rSCAN gives SiSn in P6₃/mmc, hexagonal (remark: doubtful: it includes the strain energy of another functional's geometry) a total energy with respect to the Pmma structure of 342.2 meV/atom.

PBE gives SrCa in Pm-3m, cubic (remark: doubtful: it includes the strain energy of another functional's geometry) a total energy with respect to the Pmma structure of 12.14 meV/atom.

PBE+D3 predicts that 2H-SiC (wurtzite-type initial configuration) has a total energy with respect to the Pmma structure of -804.8 meV/atom.

PET-MAD-S 1.6 (machine-learned potential) predicts that Bi in P63/mmc (remark: doubtful) has a total energy with respect to the Pmma structure of 213.3 meV/atom.

PET-OMAD-S (machine-learned potential) predicts that wurtzite SiGe has a total energy with respect to the Pmma structure of 5.89 meV/atom.